First-principles data

Q: What does HSE06 give for Ge4SSeTe2 (space group R-3m) (at 1.5 GPa)?
A: The calculated smallest direct gap is 0.414 eV.

Q: What does r²SCAN+D3(BJ) give for CoAsO4 (space group C2/m)?
A: The volume is 10.3 Å³/atom.